DFT results

When SnAuCu [F-43m] is calculated with PET-MAD-S 1.6 (machine-learned potential), the Voigt–Reuss–Hill shear modulus is 17.63 GPa, the Young's modulus (Voigt–Reuss–Hill average) is 49.75 GPa, the elastic stiffness constant C11 is 115.7 GPa, the elastic stiffness constant C12 is 82.21 GPa, the elastic stiffness constant C44 is 18.26 GPa and the Poisson's ratio (Voigt–Reuss–Hill average) is 0.411.
When the (100) facet of Zn4Pt2La [P4_2/mnm] (film 11.3 angstroms in thickness) is calculated with HSE (remark: doubtful: it includes the strain energy of another functional's geometry), the E_surf is 1.51 J/m².
When the (110) facet of NaCl-type PuTe (film 8.7 angstroms in thickness) is calculated with MACE-MPA-0 (machine-learned potential), the E_surf is 0.77 J/m².
When the (101) facet of Ir5NbTa4 [P4/mmm] (film 11.3 angstroms in thickness) is calculated with rev-vdW-DF2, the workfunction is 4.59 eV.
We ran GGA-PBEsol on the (110) facet of CoSc2Mg [P4/mmm] (film 8.8 angstroms in thickness) and found that its density of states within about 0.2 eV of the Fermi energy is 0.855 states/eV per atom and its maximum site-projected spin moment is 0.000 μ_B.
When AlZn [P4/nmm] is calculated with r²SCAN (remark: doubtful), the density of states within about 0.2 eV of the Fermi energy is 0.320 states/eV per atom and the mean magnitude of the group velocity on the Fermi surface is 11.16 10⁵ m/s.
When B at the S position (BS) (4-fold site) in Chevrel-phase Mo3S4 (1 out of 16) is calculated with r2SCAN+SOC, the substitution energy is 3.31 eV.
We ran revTPSS on GaAl4As2Sb3 [Cm] and found that its median of the energy distribution of optical transitions is 3.818 eV.
We ran HSE on Mg at the Al position (MgAl) in B20 AlPt [P2_13] (25% Mg-doped) and found that its density of states within about 0.4 eV of the Fermi energy is 0.321 states/eV per atom.
We ran SCAN+rVV10 on a neutral Nb-on-W antisite defect (NbW) (next to 2 Nb and 6 Ta) in W3NbTa2 [Cmmm] (supercell of 36 atoms) and found that its density of states within about 0.4 eV of the Fermi energy is 0.739 states/eV per atom.
We ran HSEsol on the (001) surface of Ti2MoGe2Si4 [C222] (13.1 Å film) (remark: doubtful: it includes the strain energy of another functional's geometry) and found that its E_surf is 2.45 J/m².
When Sn2InPd8 [Immm] is calculated with r2SCAN+D3(BJ)-ATM, the ΔH_f is -0.51 eV/atom.